First-principles data

When interstitial Fe in Pd2Si (P-62m) is calculated with r²SCAN (remark: not checked against measurements), the dissolution energy of Fe, referenced to bulk Fe is 0.73 eV. We ran RPBE on r²SCAN geometries on a substitutional cadmium atom in W (wolfram) (Im-3m) (remark: not checked against measurements) and found that its dissolution energy of Cd, referenced to bulk Cd is 2.42 eV.